Formula; Space group; Method; Remark; net magnetic moment μ [Bohr magnetons per atom]
AgTiO2; P2/m; r²SCAN+U; -; 0.00
RuGaO₄; #13; DFT (r2SCAN); -; 0.00
Nb₇C₂; #2; DFT (r2SCAN); -; 0.00
KNiO2; C2/m; r²SCAN+U; the magnetic order is undecided; 0.25
Cu₂Ni₁₅Sr₂; #166; DFT (r2SCAN); -; 0.44
Zr₃InN₅; #63; DFT (r2SCAN); -; 0.00
antiperovskite MgCo3C; Pm-3m; DFT (r2SCAN); -; 0.00
Ni₄LaCa₇Li₄N₈; #81; DFT (r2SCAN); -; 0.12
CrV₃B₆; #38; DFT (r2SCAN); -; 0.00
Pt₂NiScLa₂C₄; #63; DFT (r2SCAN); -; 0.00
BeB₂C₂; #164; DFT (r2SCAN); -; 0.00
FeMgY₄; #216; DFT (r2SCAN); -; 0.00